{"compound": "Ga2O3 (amorphous)", "system": "Ga atom (neighbours O at 1.81, 1.88, 1.89 and 1.93 Å; nearest metal Ga at 3.01 Å; 4.31 Å from the defect) at an O vacancy (charge +1; the missing O was bonded to 3 Ga; nearest metals Ga at 1.7 Å, Ga at 1.9 Å, Ga at 2.5 Å, Ga at 3.0 Å and Ga at 3.5 Å)", "method": "DFT-r2SCAN", "remark": "not checked against measurements; a learned potential made the glass; this method's Ga and In couplings were 30 to 70% too small in two measured radicals; the isotropic part lacks core polarization; this form is never the stable one in HSE06", "A_iso(⁶⁹Ga) [MHz]": 69.2, "principal ⁶⁹Ga hyperfine coupling constant of smallest magnitude [MHz]": 65.4, "principal ⁶⁹Ga hyperfine coupling constant of intermediate magnitude [MHz]": 66.0, "⁶⁹Ga hyperfine coupling A_zz (largest-magnitude principal value) [MHz]": 76.3}
{"compound": "InGaZnO4 quenched into the amorphous state at 270 K ps⁻¹", "system": "Ga atom (neighbours O at 1.80, 1.81 and 1.90 Å; nearest metal Ga at 2.83 Å; 1.53 Å from the defect) with the most spin in its sphere at an O vacancy (charge +1; the missing O was bonded to 1 In and 2 Ga; nearest metals Ga at 1.5 Å, Ga at 1.7 Å, In at 2.4 Å, In at 3.4 Å and In at 3.7 Å)", "method": "LAK on r2SCAN geometries", "remark": "not checked against measurements; a learned potential made the glass; the isotropic part lacks core polarization; this form is never the stable one in HSE06", "A_iso(⁶⁹Ga) [MHz]": 1266, "principal ⁶⁹Ga hyperfine coupling constant of smallest magnitude [MHz]": 1202, "principal ⁶⁹Ga hyperfine coupling constant of intermediate magnitude [MHz]": 1207, "⁶⁹Ga hyperfine coupling A_zz (largest-magnitude principal value) [MHz]": 1388}
{"compound": "amorphous Ga-Zn oxide (Ga:Zn = 5:1)", "system": "Ga atom (neighbours O at 1.86, 1.91, 1.93, 1.99 and 2.18 Å; nearest metal Ga at 3.01 Å; 4.44 Å from the defect) at an O vacancy (charge +1; the missing O was bonded to 3 Ga; nearest metals Ga at 1.7 Å, Ga at 1.9 Å, Ga at 2.1 Å, Ga at 2.8 Å and Zn at 3.1 Å)", "method": "DFT-r2SCAN", "remark": "not checked against measurements; a learned potential made the glass; this method's Ga and In couplings were 30 to 70% too small in two measured radicals; the isotropic part lacks core polarization; this form is never the stable one in HSE06", "A_iso(⁶⁹Ga) [MHz]": 83.6, "principal ⁶⁹Ga hyperfine coupling constant of smallest magnitude [MHz]": 81.3, "principal ⁶⁹Ga hyperfine coupling constant of intermediate magnitude [MHz]": 81.6, "⁶⁹Ga hyperfine coupling A_zz (largest-magnitude principal value) [MHz]": 88.0}